missing oxygen atom with 2 added hydrogen atoms near the Al0.25Ga0.75N(0001)/Al2O3 interface, interface 1, Al0.25Ga0.75N (0001) (Ga face)/amorphous Al2O3, d = 0.8 Å into the Al2O3 by HISS (remark: one site in one model; the same calculation in HSE06 missed its lab check) -> thermodynamic charge-state transition energy (+2/0) from the valence band top of Al0.25Ga0.75N 2.88 eV